| formula | symmetry | system | functional | remark | result | lab value |
|---|---|---|---|---|---|---|
| Nb4Ta2AsP5 | Cm | neutral Nb vacancy defect (Vac(Nb)) (site 2 of 4), 36-atom supercell, referenced to the pure elements | PET-OMat-S (machine-learned potential) | - | formation energy 3.59 eV | - |
| cobalt nickel silicide CoNi2Si6 | C2/m | neutral Si-on-Co antisite (Si(Co)), 36-atom supercell, referenced to the pure elements | MACE-MPA-0 (machine-learned potential) | - | formation energy 3.43 eV | - |
| 2H-molybdenum ditelluride | - | neutral Mo-on-Te antisite (Mo(Te)), 24-atom simulation cell, +2% equibiaxial strain parallel to (0001) | rev-vdW-DF2 | doubtful | net spin moment of the cell 0.198 μB; largest spin moment on one atom 0.076 μB | - |
| MoTiGe2Si2 | F222 | - | SevenNet-0 (machine-learned potential) | - | volume 15.0 Å³/atom | - |
| Fe-Co compound Fe3Co | Pmma | (100) face, 7.9 Å thick | PBEsol | doubtful | spin polarisation near the Fermi level -32.51 % | - |
| hafnium tungsten carbide HfWC | P3m1 | - | PBE | - | density of states within about 0.2 eV of the Fermi level 0.357 states/eV per atom; mean Fermi velocity 2.225 10⁵ m/s | - |
| Au-Cu-Sn compound AuCuSn2 | P-3m1 | - | r2SCAN+rVV10+SOC | - | density of states within about 0.2 eV of the Fermi level 0.299 states/eV per atom; mean Fermi velocity 11.56 10⁵ m/s | - |
| Mg2Cd3ZnO6 | C2/m | - | AM05 | doubtful | hole mass (harmonic mean over directions) 0.879 m_e | - |
| L10 FeNi | - | - | LDA | - | magnetic moment 1.67 μB/atom | Fe0.5Ni0.5 (alloy, Fm-3m): saturation moment per atom 1.56 μB (single crystal, 300 K, disordered, volume magnetization) |
| hafnium titanium carbide Hf2TiC3 | Immm | (010) face, 6.8 Å thick | SevenNet-l3i5 (machine-learned potential) | - | surface energy 2.03 J/m2 | - |
| Ta2NbCN2 | Amm2 | (010) surface, 13.7 Å film | PET-OMAD-S (machine-learned potential) | - | surface energy 3.23 J/m2 | - |
| In2TeSe | Pmn21 | - | r2SCAN+D3(BJ) | - | lattice constant a 4.181 Å; lattice constant b 17.48 Å; lattice constant c 7.192 Å; density 5.510 g/cm³; mean distance to the nearest neighbour 2.701 Å; mean spacing of the layers 8.742 Å | - |
| zirconium tin sulfide ZrSnS4 | Imma | - | TPSS | - | hole mass (harmonic mean over directions) 0.627 m_e | - |
| tantalum niobium phosphide TaNbP2 | Imm2 | (100) face, 6.6 Å thick | PBEsol | - | calculated band gap 0.00 eV | - |
| Pt-Ni compound PtNi3 | - | (111)-oriented slab, ca. 8 Å thick, outermost platinum exchanged for manganese | PBE | - | mean distance to the nearest neighbour 2.523 Å; height between the outermost atoms 6.386 Å; distance from a replaced site to the nearest atom of the rest of the film 2.588 Å | - |
| Co2NiCu2 | Immm | - | PBEsol | - | lattice constant a 2.475 Å; lattice constant b 3.494 Å; lattice constant c 12.39 Å; density 9.414 g/cm³; mean distance to the nearest neighbour 2.446 Å; shortest distance between two atoms 2.434 Å | - |